Task: estimate the ωB97M-V/SMD//B3LYP-D4 result for the first intermediate in the aqueous cleavage of the Ge-Si bond of GeH(OH)2-SiH3 (a cluster model of SiGe) by HF2⁻ with NH4⁺ (3 further explicit waters, etchant at 1 mol/L, its parts already together, associative path; at this point: adduct).
Answer: Ge–Si(leaving group) Wiberg bond index 0.94, intrinsic atomic orbital (IAO) charge on the Ge center 1.04 e, IAO charge on the leaving Si 0.40 e and new-bond Ge–F Wiberg index 0.36

Task: estimate the ωB97M-V/SMD//B3LYP-D4 result for the second transition state in the aqueous cleavage of the Ge-Si bond of Ge(OH)3-SiH3 (a cluster model of SiGe) by F⁻ with NH4⁺ (3 further explicit waters, etchant at 1 mol/L, its parts already together, associative path; at this point: Ge-Si breaks and H transfer).
Answer: Ge–Si(leaving group) Wiberg bond index 0.09, intrinsic atomic orbital (IAO) charge on the Ge center 1.81 e and IAO charge on the leaving Si -0.25 e

Q: What does ωB97M-V/SMD//B3LYP-D4 give for the first transition state in the aqueous cleavage of the Ge-Si bond of GeH(OH)2-SiH3 (a cluster model of SiGe) by water (helped by H3PO4) (3 further explicit waters, etchant at 1 mol/L, direct path with no adduct; at this point: Ge-O forms, Ge-Si breaks and H transfer)?
A: The Ge–Si(leaving group) Wiberg bond index is 0.17, the intrinsic atomic orbital (IAO) charge on the Ge center is 1.45 e, the IAO charge on the leaving Si is -0.26 e and the Wiberg bond order (WBO) of the forming germanium–oxygen bond is 0.70.

Q: What does ωB97M-V/SMD//B3LYP-D4 give for the second transition state in the aqueous oxidation of the Ge-Si bond of GeH(SiH3)(OH)-SiH3 (a cluster model of SiGe) by H2O2 with HCl (3 further explicit waters, etchant at 1 mol/L, its parts already together, multistep oxidation; at this point: Ge-Si breaks)?
A: The Ge–Si(leaving group) Wiberg bond index is 0.67, the intrinsic atomic orbital (IAO) charge on the Ge center is 0.31 e and the IAO charge on the leaving Si is 0.72 e.